DFT results

When the F-vacancy pair (F_O–V_Al) in alpha-Al2O3 (charge -1, spin 1/2, about C1 symmetry) is calculated with PBEsol on HSE06 geometries, the net spin on all the Al atoms is 0.00 electrons, the net spin on all the F atoms is 0.00 electrons and the net spin on all the O atoms is 1.00 electrons.